First-principles data

W incorporated on the Hf sublattice complexed with Ba incorporated on the Hf sublattice (WHf–BaHf) in baddeleyite-type HfO2 (charge -1, spin 1/2, about C1 symmetry, nucleus: Ba with 8 O at 2.36 to 3.36 Å, part of the defect, 3.69 Å from the atom with the most spin) was studied in r2SCAN on HSE06 geometries, where its e²qQ/h of ¹³⁷Ba equals 114 MHz and its atomic spin population (Voronoi partitioning) equals -0.001 electrons.